According to r²SCAN, cubic HgF2 (Fm-3m) has a calculated bandgap energy of 1.4 eV.